DFT results

* Mg<sub>2</sub>NiO<sub>3</sub> (space group P-3m1): SevenNet-l3i5 (machine-learned potential) K<sub>0</sub> 163 GPa
* Cu<sub>2</sub>GeTe<sub>3</sub> (space group Imm2), +1% axial strain in the [001] direction: LDA N(E) within ~0.2 eV of E<sub>F</sub> 0.182 states/eV per atom
* Fe<sub>3</sub>Ir (space group P6<sub>3</sub>/mmc), (0001) in-plane biaxial strain of +3%, no out-of-plane cell relaxation: PBEsol+DMFT maximum dynamically screened moment of a d shell in the paramagnetic state 0.630 μB, maximum equal-time d-shell moment 1.992 μB, quasi-particle mass in units of the bare band mass 1.749
* Cu<sub>3</sub>AgZn<sub>2</sub>Si<sub>2</sub>Te<sub>8</sub> (space group C2): r2SCAN shortest Cu–neighbor distance in the first coordination shell 2.543 Å, distance from Cu to its farthest first-shell neighbor 2.577 Å
* Ba3SrGe2O8 (space group Amm2), +4.5% shear strain between [100] and [010]: mBJ computed smallest direct gap 4.243 eV
* ordered La<sub>4</sub>YSbSe<sub>0.5</sub>S<sub>1.5</sub> (space group C2/m): r2SCAN density 5.809 g/cm³, mean nearest-neighbour distance 3.025 Å, a 13.45 Å, b lattice parameter 8.424 Å, lattice parameter c 9.494 Å, angle between the a and c axes of the conventional cell 114.8 degrees
* Tl<sub>4</sub>IrS<sub>4</sub> (space group C2/m): PBEsol+SOC N(E) within ~0.2 eV of E<sub>F</sub> 0.451 states/eV per atom
* Zr<sub>4</sub>HfWN<sub>6</sub> (space group C2/m): HSE06 heat of formation -1.25 eV/atom
* Ni<sub>2</sub>Mo<sub>3</sub>O<sub>8</sub> (space group P6<sub>3</sub>mc), +1% axial strain in the [0001] direction: r2SCAN (remark: doubtful: a label or description may not fit the structure that was computed) total magnetic moment per atom 0.31 μB per atom
* C<sub>7</sub>H<sub>4</sub>F<sub>2</sub>Se (space group P2<sub>1</sub>/m), under an applied pressure of 1 GPa: rVV10 (remark: doubtful: the cell isn't fully relaxed) min. optical phonon freq. at Γ (imag. as negative) 24.22 cm⁻¹
* Ba2Mo2PO5 (space group P4/mmm): LDA (remark: doubtful: it includes the strain energy of another functional's geometry) heat of formation -2.33 eV/atom
* TiSSe (space group I212121): LDA volume per atom 23.8 Å³/atom
* Ni4AgAl3 (space group P4/mmm): BLYP N(E) within ~0.2 eV of E<sub>F</sub> 0.525 states/eV per atom
* ordered Mg<sub>0.5</sub>Cd<sub>0.5</sub>Se (space group Amm2), +0.5% (100) biaxial strain: HSE06+BSE median energy of optical excitations 5.148 eV
* C<sub>16</sub>H<sub>10</sub>ZnN<sub>4</sub>S<sub>4</sub> (space group C2): r2SCAN+D3(BJ) hole effective mass (harmonic mean over directions) 4.083 mₑ
* TaTi<sub>2</sub> (space group Fd-3m): PBEsol heat of formation 0.20 eV/atom
* Tl<sub>2</sub>O (space group R-3m): r2SCAN+D3(BJ) (remark: doubtful) hole effective mass (harmonic mean over directions) 0.450 mₑ
* Ga (space group R-3m): r2SCAN N(E) within ~0.4 eV of E<sub>F</sub> 0.228 states/eV per atom
* NaMoIn<sub>2</sub>F<sub>6</sub> (space group I4/mmm): r2SCAN total magnetic moment per atom 0.30 μB per atom
* Ti<sub>2</sub>Al<sub>3</sub>Ru<sub>3</sub> (space group R-3m): PET-OMat-S (machine-learned potential) G<sub>VRH</sub> 69.04 GPa, E<sub>Hill</sub> 180.0 GPa, elastic stiffness constant C<sub>11</sub> 260.7 GPa, elastic stiffness constant C<sub>12</sub> 91.22 GPa, elastic stiffness constant C<sub>13</sub> 93.45 GPa, elastic stiffness constant C<sub>33</sub> 298.3 GPa
* Mg<sub>7</sub>CuO<sub>8</sub> (space group P4/mmm): HISS (remark: doubtful) computed band gap 2.15 eV
* ordered Cs<sub>2</sub>AgP<sub>0.5</sub>As<sub>0.5</sub> (space group Amm2), -1.6% (100) biaxial strain: r2SCAN volume per atom 35.5 Å³/atom
* PdFeCo<sub>6</sub> (space group Cmmm): PBEsol min. optical phonon freq. at Γ (imag. as negative) 92.64 cm⁻¹
* Y<sub>2</sub>CuAgSe<sub>4</sub> (space group Pm), +1.2% (001) biaxial strain: r2SCAN distance from Ag to its farthest first-shell neighbor 2.687 Å, lattice strain perpendicular to the (001) planes -0.967 %